DFT results

| Compound | Symmetry | System | Theory | Remark | Result |
|---|---|---|---|---|---|
| glassy phosphosilicate network of composition Si₃₂P₄O₇₄ with 0.125 P atoms per Si | - | one Ar atom, at the transition state in the bottleneck of one simulation cell, within a ring of 9 Si and 9 O, centered 1.56 Å from the nearest atom of the unperturbed glass, shortest contact Ar···O 2.63 Å | r2SCAN+rVV10 | the glass is a bond-switching model | Ar Bader charge -0.01 e; largest atomic displacement u_max (glass atoms only) 1.23 Å; E_strain (glass) 1.02 eV |
| Ti₅Si₃ (pentatitanium trisilicide) | #193 | Al diffusing by the vacancy mechanism, Ti sublattice, paired with V_Ti, rich limits at the elemental references or the onset of spontaneous vacancy formation, other compounds not considered | PBEsol on r2SCAN geometries | the same calculation in r2SCAN missed its lab check; diffusion in real samples may be far faster | activation energy of diffusion with equilibrium vacancies, Ti-rich 5.41 eV; activation energy of diffusion with equilibrium vacancies, Si-rich 4.06 eV |
| RuCl₂(CO)₃ on Al-terminated RuAl(100) | - | - | rev-vdW-DF2 | this method missed its lab check; some starts fell apart, so it may be short-lived | adsorption energy (negative values indicate binding) -4.45 eV; formation energy w.r.t. Ru(s) + CH₄(g) + H₂O(g) + HCl(g) + H₂(g) 1.58 eV |
| TiSi (titanium monosilicide) | #62 | free-standing 1.25 nm thick (001) film, thickness 20 atomic layers, two mixed Si/Ti surfaces, each cut 1.13 Å above the underlying Si/Ti layer | r²SCAN | - | density of states at the Fermi level 0.620 states/(eV atom) |
| an isolated pair of neutral Ba and Au atoms | - | lowest electronic state found, head-on collision, by centre-of-mass energy | scalar-relativistic MP2 | not checked against measurements | r_min(E = 1000 eV) 0.781 Å; r_min(E = 3000 eV) 0.575 Å |
| ZnO (P63mc) with Ca on 2.78% of the Zn sites (1.2×10²¹ cm⁻³) | - | periodic array of neutral dopants, at the undoped r2SCAN lattice, no spin-orbit coupling | r²SCAN | not checked against measurements | host-band free-carrier density normalised to the dopant density 0.00 |
| rhombohedral yttrium oxide fluoride | #166 | W interstitial defect, under the most favourable growth conditions for the dopant, Δμ_W = 0 eV relative to the elemental phase | r2SCAN with HSE06 band edges | a lower state may be missing; not checked against measurements | E_f(q = +2, EF = E_VBM) -1.21 eV; E_f(q = +1, EF = E_VBM) 3.18 eV; E_f(q = 0, EF = E_VBM) 8.64 eV; ΔHf (EF = E_VBM + Eg/2) 5.43 eV |
| H2S adsorbed on bare TiN(111), ending in Ti | - | coverage 1.08 per nm², intact | r2SCAN+rVV10 | this method missed its lab check; the slab's magnetism is unchecked; the slab's magnetism is probably much exaggerated; at best metastable, as a reacted form is lower in r2SCAN+rVV10 | E_ads (negative for stable adsorption) -1.45 eV |
| strontium-doped ZrO₂ in the polar Pca2_1 phase, Sr on 3.12% of cation sites with compensating V_O on 1.56% of O sites | - | (001) film, equibiaxial strain +1%, one SQS realization, cell contents Zr₃₁SrO₆₃ | r2SCAN+rVV10 | not checked against measurements | mean static dielectric constant at fixed strain 26.3; low-frequency dielectric constant along the growth direction at constant strain 28.5; direction-averaged optical permittivity 4.99; static dielectric tensor component ε11 at fixed strain, with 1 along the long axis a 22.3; strain-clamped static dielectric constant εbb 28.2; εc at fixed strain (static, polar axis) 28.5 |
| CH3CHC adsorbed on Si-terminated NiSi2(111) | - | - | rev-vdW-DF2 | - | sum of net atomic Bader charges over the adsorbate -1.78 e; adsorbate-induced work function change, one adsorbate per 1.15 nm² -0.21 eV; largest harmonic frequency of the adsorbed species 3002 1/cm |
| clean Ru(0001) | - | W atom (bonded to 5 Cl, and to 3 Ru of the surface) of intact adsorbed WCl5, θ = 0.99 nm⁻² | r2SCAN ΔSCF on r2SCAN+rVV10 geometries | not checked against measurements; at best metastable, as a reacted form is lower; about the mean of a spin-split line; less sure for a transition metal in a compound | W 4f7/2 chemical shift from tungsten bonded to 6 F in the free WF₆ molecule, vacuum-referenced by adding the adsorbate-free surface's work function -8.71 eV; tungsten 4f7/2 chemical shift (initial-state part, relative to tungsten bonded to 6 F in WF₆ vapour, after adding the work function of the surface without adsorbates) -4.36 eV; core-hole screening part of ΔEB(W 4f7/2) relative to W coordinated by 6 F in WF₆(g), with the adsorbate-free work function Φ added -4.35 eV |
| LaPtGe | #109 | crystal structure from r2SCAN | LAK + Boltzmann transport with a constant relaxation time | the same calculation in r2SCAN missed its lab check on Hall coefficients for a constant mean free path | normal Hall coefficient at 295 K (low field along a, negative for n-type conduction) 4.54 ×10⁻¹⁰ m³/C; ordinary Hall coefficient R0 in the low-field limit (T = 295 K, H ∥ c, negative for electrons) -0.006 ×10⁻¹⁰ m³/C; direction-averaged ordinary low-field Hall coefficient RH at 295 K (negative for electrons) 3.02 ×10⁻¹⁰ m³/C |
| a-InGaZnO₄ cooled at a rate of 3 × 10¹² K/s | - | In atom (bonded to 5 O; to 6 O without the defect; 2.72 Å from the defect) at interstitial H (charge -1; as a hydroxyl; nearest metals Zn at 2.3 Å, Zn at 2.6 Å, Zn at 2.6 Å, In at 2.7 Å and Zn at 2.9 Å) | r²SCAN | not checked against measurements; a learned potential made the glass; metals trap two of the electrons, and in HSE06 such forms are almost never as stable as charge +1; includes a lasting rearrangement of the glass; without the cell's charged background, about 0.2 eV higher per unit of positive charge; with the core hole its sign may differ | initial-state In 1s core-level shift (CLS) from the mean In binding energy in the defect-free film -0.06 eV; initial-state In 1s core-level binding energy shift relative to the same atom in the defect-free structure 0.19 eV |
| isolated neutral Ge–Ag atom pair | - | zero of energy at infinitely separated atoms, lowest electronic state obtained | scalar-relativistic ωB97M-V | not checked against measurements | pair potential V(r) at r = 0.7 Å 697.2 eV; pair potential V(r) at r = 0.8 Å 429.7 eV; pair potential V(r) at r = 0.9 Å 271.1 eV; pair potential V(r) at r = 1 Å 170.5 eV; pair potential V(r) at r = 1.1 Å 105.5 eV; pair potential V(r) at r = 1.2 Å 65.45 eV |
| bare monoclinic HfO2(-111) | - | C atom (in C9H24HfN3; bonded to 2 H, N and C; one of 3 alike) of the adsorbed product of the step Hf(NEtMe)4 → Hf(NEtMe)3* + NEtMe*, coverage 0.76 per nm² | r2SCAN+rVV10 | the product may have lower forms | bond length d(C-H) 1.10 Å; bond length d(C-N) 1.46 Å; bond distance R(C–C) 1.53 Å; z coordinate relative to the highest non-hydrogen atom of the slab without adsorbate 4.1 Å |
| the aqueous equilibrium [AgCl(H2O)2] + Cl⁻ ⇌ [AgCl2]⁻ + 2 H2O | - | - | PBE0-D3(BJ)/SMD//B3LYP-D4 with no outer waters | the same calculation in ωB97M-V/SMD missed its lab check; the method's mean absolute error on like measurements is 8.8 log units | decadic logarithm of the complexation constant at 25 °C 12.2 |
| clean W(110) | - | reaction HfCl4 → HfCl3* + Cl* at a full inhibitor layer of 1-hexyne (bound by BuCCH → C6H9* + ½ H2; 5.4 per nm²), lateral cell area: 1.48 nm² | optB88-vdW//r2SCAN+rVV10 | not checked against measurements; other bonds change too; the inhibitors move aside, over an unknown barrier | reaction energy with the products still adsorbed, referenced to the separated reactants 1.43 eV |
| erbium-doped ZrO₂ in the polar Pca2_1 phase, Er on 6.25% of cation sites with compensating V_O on 1.56% of O sites | - | (111)-oriented film, ε = +2% (biaxial), one Zr₃₀Er₂O₆₃ special quasirandom structure, monodomain, x1 along the long cell axis, x3 along P referenced to fluorite | r²SCAN | not checked against measurements | effective d33 of a film clamped by its substrate, along the film normal 1.24 pm/V |
| Mo((CH3)3CN)2(CH3NCH2)(N(CH3)2) adsorbed on Si-terminated Mo3Si(110) | - | - | r2SCAN+rVV10//rev-vdW-DF2 | the same calculation in rev-vdW-DF2 missed its lab check | ΔE_form (ref. Mo(s), CH₄(g), NH₃(g), H₂(g)) 9.14 eV |
| reaction SiClOCH(CH2N(CH3)2)(CH3)* → SiOCH(CH2N(CH3)2)(CH3)* + Cl* on Ni/Si-terminated NiSi(010) (axes b < a < c) | - | - | optB88-vdW//rev-vdW-DF2 | the same calculation in rev-vdW-DF2 missed its lab check; the surface itself rearranges | transition-state energy relative to the adsorbed reactant 0.37 eV |
| Ti2P | P-62m | r2SCAN structure | LAK + Boltzmann transport with a constant mean free path | the same calculation in r2SCAN missed its lab check | normal Hall coefficient at 295 K (low field along a, negative for n-type conduction) -2.31 ×10⁻¹⁰ m³/C; ordinary Hall coefficient R0 in the low-field limit (T = 295 K, H ∥ c, negative for electrons) -3.83 ×10⁻¹⁰ m³/C; direction-averaged ordinary low-field Hall coefficient RH at 295 K (negative for electrons) -2.82 ×10⁻¹⁰ m³/C |
| amorphous Si₄₀C₄₄H₆₀ (SiC:H, [H] = 42 at.%) | - | reaction Si-CH3 + HCl → Si-Cl + CH4 of one molecule with one Si-CH3 bond, via the lowest-energy TS located among the bonds studied | r2SCAN on r2SCAN+rVV10 geometries | barely checked against measurements; the glass is a bond-switching model; probably about 0.2 eV too low, to judge by coupled cluster on molecules | ETS − E(lowest state of the molecule beside the bond) 0.98 eV |
| hydroxyl-covered monoclinic ZrO₂(-111) with a bridging OH density of 4.5 × 10¹⁴ cm⁻² | - | P atom (in C4H10O3P; bonded to 3 O and C) of reacted BuPO3H2 (split into C4H10O3P (on Zr) and H (on O)), θ = 0.75 nm⁻² | PBEsol ΔSCF on r2SCAN+rVV10 geometries | not checked against measurements; other products may be lower | core-level P 2p3/2 binding-energy shift (relative to P bonded to 3 O and C in gaseous BuPO3H2) -1.47 eV |
| AlHCl₂(ads) → AlHCl(ads) + Cl(ads) on the Co(0001) surface | - | - | harmonic transition-state theory on RPBE//rev-vdW-DF2 | a bond is so stretched that an adsorbate may be little more than its pieces; the path may not begin at the reactant's pose | log10(kf/s⁻¹) at 200 °C 12.4; log10(kf/s⁻¹) at 300 °C 12.4; log10(kf/s⁻¹) at 400 °C 12.4 |